Calculations on Cu2Pt3Ag4 (No. 44) with EAM (force field) yield a volume of 14.8 Å³ per atom.